Simulation summary

Calculations on oxygen ingress at the Co/Si-terminated (110) face of CoSi2 (1.2 O/nm², most stable site at depth ≤ 2.15 Å → most stable site at 2.15–4.3 Å depth) with rev-vdW-DF2 (remark: not checked against measurements; not the effective barrier, as the route passes a lower minimum that would trap the atom) yield an energy of the saddle point relative to the starting site (without zero-point energy) of 0.60 eV.